Simulation summary

Q: What does transition-state theory on rev-vdW-DF2//r²SCAN+rVV10 give for the etch step (*Si)SiCl3 + Cl(g) → *Si• + SiCl4(g) (Cl• breaking the last Si-Si back bond; once the site has reacted with 2 Cl2) on Si(100)-(2×1) passivated with one Cl per dimer atom (two per dimer) (1.18 nm^2 surface supercell) (remark: r2SCAN+rVV10 missed its lab check on barriers; includes the strain of a crowded layer; semilocal DFT tends to lower or remove radicals' barriers)?
A: The log10 of the kinetic constant in s⁻¹ for the adsorbed molecule passing over the barrier at 25 °C is 6.8, the log10 of the kinetic constant in s⁻¹ for the adsorbed molecule passing over the barrier at 250 °C is 9.2 and the log10 of the kinetic constant in s⁻¹ for the adsorbed molecule passing over the barrier at 600 °C is 10.5.

Task: estimate the transition-state theory on rev-vdW-DF2//r²SCAN+rVV10 result for the etch step (*O)3SiH + HF(g) + H2O(g) → (*O)2SiHF + *OH + H2O(g) (HF breaking the Si-O back bond, with H2O as the proton's relay) on low-cristobalite SiO₂(101) carrying 4.9 single silanol (≡Si–OH) sites per nm² (supercell cross-section 1.63 nm²) (remark: r2SCAN+rVV10 missed its lab check on barriers; the products lie above the transition state).
Answer: log base 10 of the per-second reaction rate constant of the adsorbed species at 25 °C -6.6, log base 10 of the per-second reaction rate constant of the adsorbed species at 250 °C 1.1 and log base 10 of the per-second reaction rate constant of the adsorbed species at 600 °C 5.2

Task: estimate the transition-state theory on HSE06-D3(BJ)//r²SCAN+rVV10 result for the reaction GeH2(g) + H* → GeH3* (insertion in a surface bond) at a surface Ge atom next to Si on H-terminated Si(001)-(2×1) (periodic surface cell, 2.36 nm²) (remark: not checked against measurements).
Answer: log10[k(400 °C)/s⁻¹], starting from the adsorbed state 11.9